DFT results

G₀W₀@r2SCAN, with spin-orbit coupling where it matters, averaged at 300 K, over all directions run on triclinic Be8Ge8BiP15 (space group P1), start: r²SCAN, carriers: holes finished: mean hole mass by G0W0 = 0.41 mₑ